r2SCAN-L predicts that VOCl2Br [C2/m] has a calculated minimum direct band gap of 1.165 eV.
r2SCAN+D3(BJ) predicts that SrZrSi2O7 [C2] (+2% biaxial strain in the (001) plane) has an ε_s of 12.7.
r²SCAN gives Fr2AgGaF6 [Fm-3m] (biaxial ε_∥ = +1.5%, (111) plane) (remark: without LO-TO splitting) a highest Γ-point phonon frequency of 494 cm-1.
r²SCAN gives Cu2AgVTe4 [P-42m] a K_0 of 28 GPa.
PBEsol gives zinc-blende CdTe [F-43m] (+1.6% uniaxial strain along [110], other dimensions held) a lowest ω_opt(Γ) (< 0 if imaginary) of 137.2 cm-1.
PBEsol predicts that TiAl3-type TaPt3 has a product of resistivity and electron mean free path, averaged over directions of 14.32 10⁻¹⁶ Ω m², a basal-plane resistivity scaling figure of merit (ρ_0λ) of 15.89 10⁻¹⁶ Ω m², a c-axis resistivity–mean free path product of 11.96 10⁻¹⁶ Ω m², a polycrystalline Poisson's ratio ν (Hill average) of 0.313, a longitudinal wave velocity of the polycrystalline aggregate of 4.731 km s⁻¹ and a transverse elastic wave velocity in the polycrystal of 2.469 km s⁻¹.
HSE06 predicts that isoferroplatinum (FePt3) (ε_[110] = +1.5%, uniaxial) (remark: not the ground state) has a calculated band-gap energy of 0.00 eV.
r²SCAN gives Zr2MoRh [Fm-3m] a cell parameter a of 6.588 Å, a density of 8.859 g cm⁻³ and an average nearest-neighbor distance of 2.853 Å.